First-principles data

Task: estimate the DFT-r2SCAN result for SrCa₅Pt₃Li₃ (Cm).
Answer: shortest center-to-vertex distance in the Li coordination polyhedron 2.449 Å and maximum distance from Li to its first-shell neighbors 2.482 Å

Q: What does DFT-r2SCAN give for LiScTaCoCu₂Al₃ (Pm)?
A: The shortest center-to-vertex distance in the Li coordination polyhedron is 2.623 Å and the maximum distance from Li to its first-shell neighbors is 3.018 Å.